First-principles data

formula; case; functional; remark; result
aqueous conversion of [V(C4H4O6)(H2O)4]⁺ (octahedral, triplet, ligand bound by 1 alcohol O and 1 carboxyl O, protonated at alcohol O and carboxyl O) to [V(C4H4O6)(H2O)3]⁺ (octahedral, triplet, ligand bound by 1 alcohol OH and 2 carboxyl O, protonated at alcohol O and coordinated alcohol O); "balanced by liquid water; ligand, in any protonation state: L-tartrate"; ωB97M-V/SMD//B3LYP-D4 with no outer waters; not checked against measurements; ΔG° at 25 °C 9.9 kJ mol⁻¹
O interstitial in amorphous In-Ga-Zn-O (In:Ga:Zn = 3:1:1); at a site where it rests at charge 0 as a peroxide ion, with O bonded to Zn at 2.00 Å, In at 2.19 Å, In at 2.21 Å, and O bonded to In at 2.33 Å, In at 2.42 Å, Zn at 2.50 Å, In at 2.55 Å, Fermi level at the conduction band minimum, against ½O2; HISS; "a learned potential made the glass; not checked against measurements, and a related check on crystals missed; one site in one model; includes a lasting rearrangement of the glass"; formation energy in charge state -2 -1.56 eV